Simulation summary

HSE06 run on monoclinic BaO8TiV2 in C2/m, phosphorus-on-oxygen substitution (site 1 of 3), substitution level 1/32 finished: theoretical highest occupied to lowest unoccupied eigenvalue gap = 1.564 eV, total spin moment per cell = 1 μ_B, highest spin magnetic moment among all atomic sites = 0.713 μ_B
vdW-DF-cx run on rhombohedral F6FeTl in R-3 finished: theoretical highest occupied to lowest unoccupied eigenvalue gap = 0.823 eV
r²SCAN run on LaRhC2 in P41, neutral Rh interstitial, 32-atom cell finished: theoretical highest occupied to lowest unoccupied eigenvalue gap = 0.000 eV
HISS run on ordered Zr0.25Ti0.75Se2, 2D form finished: theoretical highest occupied to lowest unoccupied eigenvalue gap = 0.741 eV
CAM-B3LYP run on trigonal CaF6InV in P312, neutral neon interstitial defect, supercell of 27 atoms finished: theoretical highest occupied to lowest unoccupied eigenvalue gap = 6.647 eV, total spin moment per cell = 6 μ_B, highest spin magnetic moment among all atomic sites = 1.632 μ_B
HSE06 run on tetragonal Br5NiRb2 in I4mm, cesium-on-rubidium substitution, substitution level 1/8 finished: theoretical highest occupied to lowest unoccupied eigenvalue gap = 1.042 eV, total spin moment per cell = 4 μ_B, highest spin magnetic moment among all atomic sites = 1.150 μ_B
N12 run on trigonal Co2F6Pb in P-31m finished: theoretical highest occupied to lowest unoccupied eigenvalue gap = 0.425 eV
r²SCAN run on tetragonal ordered In0.8Ga0.2N in I-4, carbon-on-nitrogen substitution (next to 4 In), substitution level 1/15 (remark: doubtful: the moment doesn't fit the electron count, so bands are partly filled on this k-mesh) finished: theoretical highest occupied to lowest unoccupied eigenvalue gap = 0.000 eV
HSE06 run on monoclinic C2Ge6Si7Sn in Cm, phosphorus-on-carbon substitution (4-fold site), substitution level 1/6 finished: theoretical highest occupied to lowest unoccupied eigenvalue gap = 0.000 eV
PBEsol run on orthorhombic As3BGaIn in Imm2, germanium-on-arsenic substitution (next to 2 B), substitution level 1/15 finished: theoretical highest occupied to lowest unoccupied eigenvalue gap = 0.000 eV
HSE06 run on tetragonal AlPd11Sn4 in P4/mmm, dopant pair: middle finished: theoretical highest occupied to lowest unoccupied eigenvalue gap = 0.000 eV
HSE12 run on KFeFCl2 in P4/mmm, Ba substituting for K, 1 in 6 finished: theoretical highest occupied to lowest unoccupied eigenvalue gap = 0.000 eV, total spin moment per cell = 1 μ_B, highest spin magnetic moment among all atomic sites = 3.684 μ_B